DFT results

gas-phase dissociative electron attachment e⁻ + ZrCl4(OMe2) → ZrCl3(OMe2)⁻ + Cl
functional: ωB97M-V//ωB97X-D3(BJ)
remark: not checked against measurements; a ground state's spin is unsure; spin-contaminated
thermochemical threshold energy at 0 K: 3.89 eV

gas-phase ion-pair formation e⁻ + Si(NMe2)(OEt) → Si(NMe2)⁺ + OEt⁻ + e⁻
functional: CCSD(T)//ωB97X-D3(BJ)
remark: not checked against measurements
thermochemical threshold energy at 0 K: 9.37 eV

gas-phase dissociative ionization e⁻ + InMe2(NEtMe) → InMe2⁺ + NEtMe + 2 e⁻
functional: B2GP-PLYP-D3(BJ)//ωB97X-D3(BJ)
remark: not checked against measurements
thermochemical threshold energy at 0 K: 8.50 eV

gas-phase electron-impact dissociative ionization e + TiO(OH) → TiO⁺ + OH + 2e
functional: r2SCAN-D4//ωB97X-D3(BJ)
remark: not checked against measurements
thermochemical threshold energy at 0 K: 11.56 eV

the gas-phase ion-pair formation e⁻ + AuMe3(PMe3) → AuMe2(PMe3)⁺ + CH3⁻ + e⁻
functional: B2GP-PLYP-D3(BJ)//ωB97X-D3(BJ)
remark: not checked against measurements
thermochemical threshold energy at 0 K: 8.23 eV

the gas-phase dissociative electron attachment e⁻ + SiH2(NCO) → SiH(NCO)⁻ + H
functional: ωB97M-V//ωB97X-D3(BJ)
remark: not checked against measurements
thermochemical threshold energy at 0 K: 1.31 eV

electron-induced dipolar dissociation of gaseous TaOI2 into O⁻ and TaI2⁺
functional: PBE0-D3(BJ)//ωB97X-D3(BJ)
remark: not checked against measurements
thermochemical threshold energy at 0 K: 13.92 eV

gas-phase electron-impact dissociative ionization e + SnBr3I → SnBr3⁺ + I + 2e
functional: r2SCAN-D4//ωB97X-D3(BJ)
remark: not checked against measurements
thermochemical threshold energy at 0 K: 10.59 eV

electron-induced dipolar dissociation of gaseous ZnClBr into Br⁻ and ZnCl⁺
functional: ωB97M-V//ωB97X-D3(BJ)
remark: not checked against measurements
thermochemical threshold energy at 0 K: 9.45 eV

gas-phase dissociative ionization e⁻ + P2 → P⁺ + P + 2 e⁻, parent molecule: diphosphorus
functional: B2GP-PLYP-D3(BJ)//ωB97X-D3(BJ)
remark: not checked against measurements
thermochemical threshold energy at 0 K: 15.22 eV

gas-phase ion-pair formation e⁻ + HfCp(NH2)3 → HfCp(NH2)2⁺ + NH2⁻ + e⁻
functional: B2GP-PLYP-D3(BJ)//ωB97X-D3(BJ)
remark: not checked against measurements
thermochemical threshold energy at 0 K: 9.25 eV

dissociative electron capture by gaseous SnH2I to give SnHI⁻ and atomic hydrogen
functional: CCSD(T)//ωB97X-D3(BJ)
remark: not checked against measurements
thermochemical threshold energy at 0 K: 0.00 eV

gas-phase dissociative electron attachment e⁻ + ZrCl2(OtBu) → ZrCl2 + OtBu⁻
functional: B2GP-PLYP-D3(BJ)//ωB97X-D3(BJ)
remark: not checked against measurements
thermochemical threshold energy at 0 K: 3.73 eV

fragmentation of an isolated Pb(OH)3 molecule into Pb(OH)2⁻ and OH upon electron attachment
functional: CCSD(T)//ωB97X-D3(BJ)
remark: not checked against measurements
thermochemical threshold energy at 0 K: 0.12 eV

dissociative electron capture by gaseous BFI2 to give BI2⁻ and atomic fluorine
functional: CCSD(T)//ωB97X-D3(BJ)
remark: not checked against measurements
thermochemical threshold energy at 0 K: 4.89 eV

gas-phase dissociative electron attachment e⁻ + SiMe2(SMe) → SiMe2⁻ + SMe
functional: B2GP-PLYP-D3(BJ)//ωB97X-D3(BJ)
remark: not checked against measurements
thermochemical threshold energy at 0 K: 2.32 eV